With DFT (r2SCAN), we obtain for ReOsB<sub>4</sub> (Pmma) a volume of 9 Å³ per atom.
Calculations on NaI (P6<sub>3</sub>/mmc) with r2SCAN+rVV10 yield a lowest optical vibration at Γ of 41 cm⁻¹, a highest vibration at Γ, with the longitudinal shift of 183 cm⁻¹ and a mean frequency of the polar vibrations of 130 cm⁻¹.
Calculations on LiScMg<sub>2</sub>Sn<sub>2</sub> (P-4m2) with r2SCAN+rVV10 yield a formation energy of -0.4 eV per atom.
Calculations on TlPb2BiTe4 (Cmmm) with hybrid DFT (HSE06) yield a calculated band gap of 0.8 eV.
With hybrid DFT (HSE06), we obtain for Rb<sub>2</sub>NbVO<sub>6</sub> (P2<sub>1</sub>/m) a calculated band gap of 3.7 eV.
Calculations on Li<sub>2</sub>CuZn<sub>3</sub> (P-3m1) with DFT (r2SCAN) yield a density of 5.80 g/cm³, an energy above competing phases of 38 meV/atom, a cohesive energy of 2.06 eV/atom and a states at Fermi level of 0.25 per eV per atom.
With r2SCAN+rVV10, we obtain for ZnP<sub>5</sub>S<sub>3</sub> (P-1) a density of 2.84 g/cm³, an energy above competing phases of 27 meV/atom and a cohesive energy of 3.45 eV/atom.
With DFT (PBEsol), we obtain for LiZn<sub>2</sub> (Cmmm) a rise of pressure for each kelvin at fixed volume and 300 K by PBEsol of 4.67 MPa/K and a product of the bulk modulus and the squared mean linear expansion at 300 K by PBEsol of 40.9 J/(m³ K²).
Calculations on SnCl<sub>3</sub> (P31c) with hybrid DFT (HSE06) yield a calculated band gap of 3.2 eV.
Calculations on Cs<sub>3</sub>TaTe<sub>4</sub> (I-43m) with r2SCAN+rVV10 yield a formation energy of -1.0 eV per atom.
Calculations on LiMgTl2 (Fm-3m) (wavelength: 250, thickness: 10) with PBEsol, for the best-conducting or the mean polarisation yield an energy of the lowest plasmon for the best-conducting or the mean polarisation of 9.95 eV.
With DFT (r2SCAN), we obtain for K<sub>2</sub>BiScTe<sub>4</sub> (P2/m) a net magnetic moment of 0.0 μB per atom.
With hybrid DFT (HSE06), we obtain for Sr<sub>2</sub>SnSe<sub>3</sub> (Pnma) a calculated least direct gap of 0.98 eV and a calculated band gap with spin-orbit coupling of 0.94 eV.
Calculations on CaHfRu<sub>6</sub>B<sub>4</sub> (Pmmm) with DFT (r2SCAN) yield a share of sunlight that a flat surface absorbs of 40 %, a plasmonic quality −ε1/ε2 at 800 nm of 0.72, a reflectance at 800 nm of 66 %, a transmittance of daylight through a film 10 nm thick of 33 % and a contrast of the reflectance between polarisations at 800 nm of 21 points.
With time-dependent LDA, we obtain for Re<sub>2</sub>B<sub>3</sub> (P6<sub>3</sub>/mmc) a main peak of electron energy loss by TDDFT of 28.0 eV.
With DFT (PBEsol), we obtain for AgGaAl<sub>6</sub> (R-3m) a resistivity at 300 K of 6 μΩ cm.